V_Si near the interface of HfO₂-capped SiO₂ on Si(110), 4.4 Å into the Si from interface 4, the lower (110) face of Si against SiO2, at a site bonded to 4 Si by TASK (remark: one site in one model; one charge is only metastable; the same calculation in HSE06 missed its lab check) -> Et − Ev (+2/+1), Si -0.61 eV
N on Si's site near the interface of nitrided SiO2 on Si(001), 7.6 angstroms inside the silicon from interface 1 by hybrid DFT (HSE06) (remark: one site in one model; this method missed its lab check) -> Et − Ev (+1/0), Si 0.38 eV, Et − Ev (0/-1), Si 0.90 eV
an O vacancy with added F near the interface of HfO2 on Si(001), 1.1 Å into the amorphous HfO2 from interface 1, the upper (001) face of Si against HfO2 by HISS (remark: one site in one model; one charge is only metastable; includes a wider rearrangement of the stack; the same calculation in HSE06 missed its lab check) -> Et − Ev (+1/0), Si 2.07 eV
H interstitial close to the Si(001)/Al₂O₃ interface, 7.9 Å inside the Si at interface 2, the lower (001) face against Al₂O₃, bonds to 2 Si in the +1 charge state and to 1 Si in the -1 charge state by TASK (remark: one site in one model; its depth differs with its charge; the same calculation in HSE06 missed its lab check) -> Et − Ev (+1/-1), Si 0.61 eV
a Si vacancy near the interface of Si2N2O on Si(001), 5.2 Å into the Si from interface 1, at a site bonded to 4 Si by DFT (r2SCAN) (remark: one site in one model; one charge is only metastable; a nearby site is lower; a lower state of another sort isn't counted; the same calculation in HSE06 missed its lab check) -> Et − Ev (+2/+1), Si -0.37 eV, Et − Ev (+1/0), Si -0.32 eV, Et − Ev (-1/-2), Si 0.91 eV
near-interface N dangling bond back-bonded to two Si for Si₃N₄ on Si(001), 3.1 Å deep in a-Si₃N₄, measured from interface 1 by HISS (remark: one site in one model; one charge is only metastable; the same calculation in HSE06 missed its lab check) -> Et − Ev (0/-1), Si -0.19 eV
V_Si near the Si₄O₅N₂/Si(001) interface, 0.6 Å into the Si from interface 2, at a site bonded to 2 O + 2 Si by TASK (remark: one site in one model; a metastable level in HSE06; a nearby site is lower; a lower state of another sort isn't counted; the defect moves or rebonds away from this site; includes a wider rearrangement of the stack; its rebonding leaves an atom further out short of a bond; the same calculation in HSE06 missed its lab check) -> Et − Ev (-1/-2), Si 0.83 eV
O vacancy near the interface of Hf₀.₅Zr₀.₅O₂/SiO₂ on Si(001), 2.7 Å into the amorphous Hf0.5Zr0.5O2 from interface 2, the first interface of SiO2 with Hf0.5Zr0.5O2, at a site bonded to 1 Hf + 2 Zr by TASK (remark: one site in one model; one charge is only metastable; includes a wider rearrangement of the stack; not converged with the cell's size; a lower structure may be missing; the same calculation in HSE06 missed its lab check) -> Et − Ev (+2/+1), Si 1.29 eV, Et − Ev (+2/0), Si 1.01 eV
O vacancy near the interface of ZrO₂/SiO₂ on Si(001), d = 3.7 Å on the amorphous ZrO₂ side of interface 3 (second SiO₂/ZrO₂ interface), coordinated by 3 Zr by TASK (remark: one site in one model; a metastable level in HSE06; a lower structure may be missing; the same calculation in HSE06 missed its lab check) -> Et − Ev (+2/+1), Si 0.52 eV